Computed values

[r2SCAN+rVV10 with HSE06 band edges] MgCu2-type ScNi2 (100)/monoclinic ZrO2 (11-1) Schottky contact (remark: this method failed a lab check: a barrier's change between two metals on one substrate): electron barrier = 1.16 eV, hole barrier = 4.04 eV
[r2SCAN with HSE06 band edges] interface between Au and Ga2AsP (110) (remark: this method failed a lab check: a barrier's change between two contacts on one III–V crystal; this method failed a lab check: a barrier's change between two nitrides or other such compounds on Si or Ge): electron barrier = 1.30 eV, hole barrier = 0.51 eV
[r2SCAN with hybrid band edges] amorphous Al0.7Nb0.3O1.8/Ga2AsSb (remark: a learned potential made the glass; this method failed its lab check): electron barrier = 1.776 eV, hole barrier = 3.812 eV
[r2SCAN+rVV10] t-ZrO2 (001) with a triclinic HfZrO4 (001) [baddeleyite (001)] overlayer: work of separation = 3.39 J/m², shortest distance across = 2.14 Å, interface dipole = 0.09 eV
[r2SCAN meta-GGA] crystalline PtTa on amorphous HfO2 with 4.5 O/nm² between them (remark: a learned potential made the glass): work function of the parted electrode = 5.424 eV, unrelaxed work of separation = 3.379 J/m²
[a dielectric-dependent hybrid + spin-orbit coupling] La0.5Y0.5Sc0.75In0.25O3/CaSnO3 heterostructure, strained to SrTiO3 (001): hole barrier from the first layer into the second = 0.923 eV, calculated first layer's gap = 6.597 eV, calculated second layer's gap = 5.189 eV
[r2SCAN+rVV10] C2/c Y2SiO5(20-1) on Im-3m Nb(110) (remark: an idealized interface; this method failed its lab check): inverse interface capacitance with relaxed ions = -0.6 m²/F, added equivalent oxide thickness with relaxed ions = -0.2 Å
[r2SCAN+rVV10 with HSE06 band edges] P63/mmc Cd(10-10) on I-42d ZnGeP2(101) (remark: this method failed a lab check: a barrier's change between two metals on one substrate): electron barrier = 1.14 eV, hole barrier = 0.73 eV